PBEsol gives Au6 adsorbed on single-layer 1T-PtSe₂ (unreacted with the surface) (remark: the same calculation in r2SCAN+rVV10 missed its lab check; the flat form isn't level) an energy of the heaped or upright form relative to the flat-lying form of -0.01 eV. PBEsol predicts that rutile TiO₂ codoped with 1 Nd_Ti and 1 Ta_Ti per 16 f.u. (lowest-energy configuration found, relaxed to zero stress, space group Cm, parent rutile axes with a ≤ b) (remark: the same calculation in PBEsol on the r2SCAN+rVV10 structure missed its lab check; the rutile cell is partly reconstructed; the rutile cell can't hold a distortion that may lower it) has a high-frequency dielectric constant along a of 6.86, a relative permittivity at optical frequencies for E ∥ b of 6.86 and an optical-frequency dielectric constant for E ∥ c of 7.79.